We ran the study of adsorption in BEEF-vdW (on RPBE's structures) on the (110) face of Heusler Ni2NbSn (slab: large) and found that its BEEF-vdW ensemble spread of the H* binding energy is 0.06 eV.

We ran r²SCAN on Ni8Si in I4/mmm and found that its mean atomic volume is 10 Å^3/atom.